Simulation summary

monoclinic HfO2 [P21/c], Mo on Hf's site, charge +1, spin 1/2, about C1 symmetry, nucleus: Mo with 7 O at 1.89 to 2.26 Å, part of the defect and with the most spin; DD-PBE0 on HSE06 geometries (remark: transition-metal guests' couplings missed their lab check; the orbital term is left out, and may be large); isotropic ⁹⁵Mo hyperfine coupling a 87.8 MHz; axial ⁹⁵Mo hyperfine coupling b (A∥ = a + 2b) -35.7 MHz